DFT results

formula, functional, remark, D(0 K) [eV]
removal of a neutral OH fragment from Ge(OH)₄⁺ in vacuum to leave Ge(OH)₃⁺, ωB97M-V//ωB97X-D3(BJ), not checked against measurements, 1.17
the gas-phase dissociation P(NH2)⁻ → P⁻ + NH2, ωB97M-V//ωB97X-D3(BJ), not checked against measurements, 3.03